First-principles data

| crystal | case | method | remark | result |
|---|---|---|---|---|
| α-cristobalite SiO$_{2}$(101) surface with 4.9 OCH$_{3}$ groups per nm² | etch step (*O)3Si(OCH3) + HF(g) + H2O(g) → (*O)2SiF(OCH3) + *OH + H2O(g) (HF breaking the Si-O back bond, with H2O as the proton's relay), 1.63 nm² cell | r2SCAN+rVV10 | the product has a lower form | length of the newly formed Si–F bond in the product 1.60 angstrom; length of the newly formed O–H bond in the product 0.96 angstrom |
| Si(100)-(2×1), with one Br on each dimer atom | etch step (*Si)2(*SiBr)SiBr + F2(g) → (*Si)2SiBrF + *SiBrF (F2 breaking the Si-Si dimer bond), 1.18 nm² cell | r2SCAN+rVV10 | - | length of the shorter of the two Si-F bonds formed, in the product 1.65 angstrom; r(Si-F), longer new bond, product 1.65 angstrom |
| Si$_{0.5}$Ge$_{0.5}$(100) 2×1 with a single F bonded to each dimer atom | etch step F(g) → F (on its neighbour Si), with none of the surface's bonds parted, though Ge-Si is stretched to 3.0 Å (the first reaction of F• near the Ge-Si back bond of (*Si)2(*SiF)GeF), near the site: one Si atom starts bonded to Si at 2.35, Ge at 2.39, Ge at 2.40, Ge at 2.40 Å, 1.22 nm² cell | r2SCAN+rVV10 | its electronic state is in doubt; one random arrangement of the alloy | length of the newly formed Si-F bond in the product 1.64 angstrom |